compound & case & functional & remark & energy required for desorption of the etch product [eV] \\
\hline
F-covered monoclinic ZrO2(-111), 18.0 F atoms/nm² & reaction ZrH2* + 2 F* → Zr vacancy + ZrH2F2(g) at a top Zr atom (originally bonded to already come out onto the surface, 6.4 Å from its site, and has 6 F), on a reconstructed surface, cell area 1.33 nm² & HSE06-D3(BJ)//r2SCAN+rVV10 & not checked against measurements; includes a rearrangement of the surface; the surface has many rebuilt forms, and lower ones may exist; the surface is metastable, as it has a lower form & 3.06 \\
a-Al2O3 with an areal fluorine density of 7.2×10¹⁴ cm⁻² & reaction Al(hfac)3* → Al vacancy + Al(hfac)3(g) at a top Al atom (originally bonded to 2 O and 2 F), 1.11 nm^2 surface supercell & rev-vdW-DF2//r2SCAN+rVV10 & not checked against measurements; a state may be metastable; crowded by its periodic images; one patch of a glass that a learned potential made; the surface is metastable, as it has a lower form & 1.06 \\
fivefold site on the (01-12) surface of GaF3 & reaction Ga(py)2* + 3 F* → Ga vacancy + GaF3(py)2(g) (py = pyridine) at a top Ga atom (originally bonded to 5 F), 2.01 nm^2 surface supercell & r2SCAN+rVV10 & not checked against measurements; a state may be metastable & 4.02 \\
β-ZrF4(100) with one added ZrF4 unit & reaction ZrCl3* + F* → ZrFCl3(g) at the added Zr atom (originally bonded to 6 F), 1.54 nm² cell & HSE06-D3(BJ)//r2SCAN+rVV10 & not checked against measurements & 1.53 \\
F-terminated β-Ga2O3(010) (11.6 F/nm²) & reaction Ga(OCH3)2* + F* → Ga vacancy + GaF(OCH3)2(g) at a top Ga atom (originally bonded to 3 F and 2 O), 1.37 nm^2 surface supercell & r2SCAN+rVV10 & not checked against measurements; the surface is metastable, as it has a lower form & 5.69 \\
α-AlF3(01-12) at its fivefold site & reaction Al(hfac)3* → Al vacancy + Al(hfac)3(g) at a top Al atom (originally bonded to 5 F), 1.92 nm² cell & r2SCAN+rVV10 & not checked against measurements; a state may be metastable & 3.52 \\
Cl-terminated (-111) surface of monoclinic HfO2 with 9.2 Cl atoms per nm² & reaction Hf(CH3)* + 3 Cl* → Hf vacancy + HfCl3(CH3)(g) at a top Hf atom (originally bonded to 4 O and 3 Cl), 1.31 nm^2 surface supercell & rev-vdW-DF2//r2SCAN+rVV10 & not checked against measurements; includes the strain of a crowded layer; may include a rearrangement of the surface & 1.31 \\
(10-14) CoCl2 & reaction Co(NMe3)2* + 2 Cl* → Co vacancy + CoCl2(NMe3)2(g) at a top Co atom (originally bonded to 5 Cl), 1.49 nm^2 surface supercell & r2SCAN+rVV10 & not checked against measurements & 1.62 \\
(110) NiF2 & reaction Ni(acac)2* → Ni vacancy + Ni(acac)2(g) at a top Ni atom (originally bonded to 5 F), 1.20 nm^2 surface supercell & r2SCAN+rVV10 & not checked against measurements; another spin state is close in energy; crowded by its periodic images & 4.18 \\
fluorinated (111) surface of cubic bixbyite Y2O3, 3.1 F atoms/nm² & reaction YCl* + 2 F* → Y vacancy + YF2Cl(g) at a top Y atom (originally bonded to 3 O and 3 F), 1.94 nm^2 surface supercell & r2SCAN+rVV10 & not checked against measurements & 8.74 \\
HfF4(100) & reaction Hf(OiPr)* + 3 F* → Hf vacancy + HfF3(OiPr)(g) at a top Hf atom (originally bonded to 6 F), 1.52 nm² cell & HSE06-D3(BJ)//r2SCAN+rVV10 & not checked against measurements & 3.74 \\
(0001) LaF3 & reaction La(C2H5)3* → La vacancy + La(C2H5)3(g) at a top La atom (originally bonded to 9 F), 1.33 nm^2 surface supercell & ωB97M-V//r2SCAN+rVV10 & not checked against measurements & 4.27 \\
NiCl2(10-14) with one added NiCl2 unit & reaction Ni(py)* + 2 Cl* → NiCl2(py)(g) (py = pyridine) at the added Ni atom (originally bonded to 4 Cl), 1.44 nm² cell & RPBE//r2SCAN+rVV10 & not checked against measurements & 0.27 \\
(10-14) MgCl2 & reaction Mg(PEt3)2* + 2 Cl* → Mg vacancy + MgCl2(PEt3)2(g) at a top Mg atom (originally bonded to 5 Cl), 1.56 nm^2 surface supercell & rev-vdW-DF2//r2SCAN+rVV10 & not checked against measurements; a state may be metastable & 2.11 \\
fluorinated w-ZnO(10-10) (11.9 F/nm²) & reaction Zn(SCH3)* + F* → Zn vacancy + ZnF(SCH3)(g) at a top Zn atom (originally bonded to 4 F and 1 O), 1.34 nm^2 surface supercell & HSE06-D3(BJ)//r2SCAN+rVV10 & not checked against measurements; the surface is metastable, as it has a lower form & 3.06 \\
β-ZrF4(100) carrying one extra ZrF4 formula unit & reaction Zr(PMe3)* + 4 F* → ZrF4(PMe3)(g) at the added Zr atom (originally bonded to 6 F), 1.54 nm^2 surface supercell & r2SCAN+rVV10 & not checked against measurements; a state may be metastable & 2.62 \\
adatom-bearing Co(0001) & reaction CoCl2(NH3)* → CoCl2(NH3)(g) at the added Co atom (originally bonded to 3 Co), 1.31 nm^2 surface supercell & RPBE//r2SCAN+rVV10 & not checked against measurements; a state may be metastable & 1.43 \\
(110) MgF2 & reaction Mg(py)* + 2 F* → Mg vacancy + MgF2(py)(g) (py = pyridine) at a top Mg atom (originally bonded to 5 F), 1.58 nm^2 surface supercell & RPBE//r2SCAN+rVV10 & not checked against measurements & 3.89 \\
adatom-bearing Cu(111) & reaction CuCl2(PMe3)2* → CuCl2(PMe3)2(g) at the added Cu atom (originally bonded to 3 Cu), 1.37 nm^2 surface supercell & RPBE//r2SCAN+rVV10 & not checked against measurements; a state may be metastable & 0.60 \\
amorphous-phase AlOF & reaction Al(HCOO)2* + F* → Al vacancy + AlF(HCOO)2(g) at a top Al atom (originally bonded to 4 F and 2 O), on a reconstructed surface, cell area 1.39 nm² & RPBE//r2SCAN+rVV10 & not checked against measurements; a state may be metastable; one site of one small amorphous model & 2.83 \\
ScF3(100) (6-fold coordinated site) & reaction ScI2* + F* → Sc vacancy + ScFI2(g) at a top Sc atom (originally bonded to 6 F), 1.62 nm^2 surface supercell & RPBE//r2SCAN+rVV10 & not checked against measurements; includes a rearrangement of the surface; the vacancy's form may be peculiar to r2SCAN+rVV10 & 3.45 \\
fluorinated (111) surface of cubic bixbyite In2O3, 3.4 F atoms/nm² & reaction In(acac)2* + F* → In vacancy + InF(acac)2(g) at a top In atom (originally bonded to 3 O and 3 F), 1.78 nm^2 surface supercell & r2SCAN+rVV10 & not checked against measurements; a state may be metastable & 5.40 \\
(01-12) InF3 & reaction In(CO)2* + 3 F* → In vacancy + InF3(CO)2(g) at a top In atom (originally bonded to 6 F), 1.17 nm^2 surface supercell & HSE06-D3(BJ)//r2SCAN+rVV10 & not checked against measurements; a state may be metastable & 3.07 \\